Computed values

1. AuSr8As5 [I-4], neutral C_i center, 28-atom cell, from the pure elements: DFT (PBEsol) defect formation energy 3.07 eV
2. InYI6, neutral Y_In center in a sheet, 32-atom cell, from the pure elements: r2SCAN meta-GGA defect formation energy -4.20 eV
3. CuNiYLa [Amm2], neutral Ni_Cu center, 24-atom cell, from the pure elements: DFT (PBEsol) defect formation energy -0.35 eV
4. ScIn2Al3N6 [Cm], neutral Al-on-In antisite (site 1 of 2), 36-atom cell, from the pure elements: DFT (PBEsol) defect formation energy -2.93 eV
5. ZrY2MgO6 [P2_1/c], neutral v_Mg center, 40-atom cell, from the pure elements: DFT (PBEsol) defect formation energy 9.25 eV
6. AgZr4 [I4/mmm], neutral C_i center, 25-atom cell, Zr-rich: HSE06 hybrid DFT (remark: doubtful: it includes the strain energy of another functional's geometry) defect formation energy -1.75 eV
7. Ni2Rh5 [I4/mmm], neutral v_Ni center, 35-atom cell, Rh-rich: DFT (PBEsol) defect formation energy 1.73 eV
8. Sn2FeMgO6 [R3], neutral Sn_i center, 40-atom cell, from the pure elements: DFT (PBEsol) defect formation energy 5.05 eV
9. Sn3HfS7Se [R3m], neutral Sn_i center, 24-atom cell, from the pure elements: MACE-MPA-0+D3(BJ) (machine-learned potential) defect formation energy -0.16 eV
10. AgY5Mg4 [P4/mmm], neutral v_Y center (site 2 of 3), 40-atom cell, from the pure elements: r2SCAN meta-GGA defect formation energy 1.89 eV
11. CsCl-type CaPd [Pm-3m], neutral Ca vacancy, 32-atom cell, Ca-rich: SG4 (remark: doubtful: it includes the strain energy of another functional's geometry) defect formation energy 3.03 eV
12. GaPd12Mg3 [P4/mmm], neutral v_Pd center (site 4 of 5), 32-atom cell, from the pure elements: PET-OMat-S (machine-learned potential) defect formation energy 1.15 eV